Simulation summary

According to DFT (r2SCAN), a zirconium dopant on a bismuth site (Zr(Bi)) in Li2NbBiO6 in #146 (substituted fraction x = 1/4) has a maximum local spin moment of 0.129 Bohr magnetons.
According to SevenNet-l3i5 (machine-learned potential), the (0001) surface of SrCd2As2 in P-3m1 (22.0 Å film) has a surface energy σ of 0.4 J/m².
At the DFT (PBE) level, a thin (001)-oriented layer of Cr (roughly 10 Å in thickness, outermost Cr sites occupied by Co) shows an E_vac − EF of 4.4 eV.
According to DFT (PBEsol), ordered ZnS0.4Se0.4Te0.2 in #44 has a length of lattice vector a of 3.978 Å, a b of 3.978 Å, a c-axis length of 27.93 Å, a ρ_calc of 5.084 g/cm^3, an average nearest-neighbor distance ⟨dNN⟩ of 2.402 Å and a shortest nearest-neighbor distance of 2.355 Å.
At the MACE-MPA-0 (machine-learned potential) level, ordered Sr0.5Ca0.5Mg2 in #186 shows an atomic volume of 30 Å³/atom.
At the PET-OMat-S+D3(BJ) (machine-learned potential) level, PbMg5Te2Se4 in #8 shows an atomic volume of 29 Å³/atom.
At the DFT (PBEsol) level, an atomically thin sheet of BiSb3Se2Te4 shows an E_vac − E_CBM of 4.4 eV.
According to DFT-LDA, a thin (001)-oriented layer of PaC2 (roughly 9 Å in thickness, outermost C sites occupied by Ge) has an E_vac − EF of 5.1 eV.
According to PET-OMat-S (machine-learned potential), CoNiGeSi in #25 (remark: doubtful: it relaxed to a cell whose proportions differ from the given one's by over 8%; without LO-TO splitting) has a maximum zone-center phonon frequency (no LO-TO splitting) of 356 cm-1.
At the DFT (PBEsol) level, the (0001) face of alpha-quartz GeO2 in #154 (slab thickness = 5.7 Å) shows a surface energy σ of 1.8 J/m².
According to PET-MAD-S 1.6 (machine-learned potential), ordered Sc0.6In0.2Al0.2N in #107 has a formation energy per atom of -1.5 eV atom⁻¹.
According to PET-OMat-S (machine-learned potential), the (11-20) face of ordered Ga0.5Al0.5P0.5Sb0.5 in #160 (slab thickness = 6.2 Å) has a surface energy σ of 0.5 J/m².
At the PET-OMAD-S (machine-learned potential) level, the (001) face of rutile SnO2 in #136 (slab thickness = 8.1 Å) shows a surface energy σ of 2.0 J/m².
According to DFT-LDA, BaEuTi2O6 in #121 has a ρ_calc of 6.809 g/cm^3, an average nearest-neighbor distance ⟨dNN⟩ of 2.083 Å, a length of lattice vector a of 5.479 Å, a c-axis length of 7.815 Å, an average nearest-neighbor distance around Eu (CN = 8) of 2.643 Å and an average nearest-neighbor distance around Ba (CN = 8) of 2.706 Å.
At the DFT (PBE) level, Si substituting for Ga in Ga2AlAs3 in I-4m2 (1 in 10) shows a length of lattice vector a of 4.079 Å, a c-axis length of 17.29 Å, a ⟨d⟩ from the doped site to its 4 NNs of 2.436 Å and a change in cell volume per atom of 0.484 %.
At the DFT (PBEsol) level, the (11-20) face of In3PAsSb in #156 (slab thickness = 8.7 Å) shows a surface energy σ of 0.5 J/m².
At the DFT (PBE) level, the (001) face of CoAl2 in #139 (slab thickness = 16.6 Å) shows an E_vac − EF of 3.0 eV.
At the PET-OMat-S (machine-learned potential) level, a neutral copper monovacancy (V(Cu)) in ordered CuIn0.5Al0.5O2 in #58 (32-atom supercell, referenced to the pure elements) shows an E_f of 0.8 eV.
At the DFT (PBEsol) level, the (110) face of TiMoN in #109 (slab thickness = 4.4 Å) shows an E_vac − EF of 3.7 eV.
According to rSCAN, the (11-20) surface of TlBiS2 in R-3m (4.1 Å film) has an ionization potential (IP) of 5.2 eV.
At the DFT (PBEsol) level, Si2CGe in #25 shows a N(E) within ~0.4 eV of EF of 0.126 states/eV per atom.
According to DFT (r2SCAN), the (11-20) face of CdZn2S2Se in #156 (slab thickness = 5.9 Å) has an E_vac − E_CBM of 3.7 eV.
According to DFT (PBE), TiAl5 in #189 has a magnetic moment of 0.3 Bohr magnetons per atom.
At the DFT (PBEsol) level, the (10-10) face of NiAs-type SnCu (slab thickness = 3.6 Å) shows a theoretical band gap Eg of 0.0 eV.
According to DFT (PBEsol), a lead dopant on a gallium site (Pb(Ga)) in Sr2GaAl2Ge in #25 (substituted fraction x = 1/4) has a length of lattice vector a of 4.381 Å, a b of 4.710 Å, a c-axis length of 7.565 Å, a ⟨d⟩ from the doped site to its 3 NNs of 2.663 Å and a change in cell volume per atom of 1.576 %.
According to DFT (r2SCAN), the (100) surface of Sc2Ni2Sn in P4/mbm (7.1 Å film) has an E_vac − EF of 3.4 eV.
According to DFT (PBE), Ga substituting for Si in SiC in R3m (under -1% of biaxial strain in the (111) plane, 1 in 16) (remark: doubtful) has a substitutional energy of 2.6 eV.
According to MS2, Co3AlFe2 in #164 has a magnetic moment of 1.7 Bohr magnetons per atom.
At the DFT (PBEsol) level, a neutral hafnium antisite on the zirconium site (Hf(Zr)) (site 2 of 2) in ordered Hf0.25Zr0.75O2 in #121 (24-atom supercell, referenced to the pure elements) (remark: doubtful) shows an E_f of -0.3 eV.
At the DFT (PBEsol) level, the (001) face of CoNiAl2 in #4 (slab thickness = 13.7 Å) shows a surface energy σ of 2.7 J/m².
According to DFT (PBE), the (100) face of HfW in #65 (slab thickness = 6.7 Å) has a surface energy σ of 2.3 J/m².
At the DFT (PBE) level, NaW7 in P-4m2 shows a ρ_calc of 16.48 g/cm^3, an average nearest-neighbor distance ⟨dNN⟩ of 2.616 Å, a length of lattice vector a of 5.071 Å, a c-axis length of 5.133 Å, an average nearest-neighbor distance around Na (CN = 12) of 2.935 Å and an average nearest-neighbor distance around W (CN = 12) of 2.903 Å.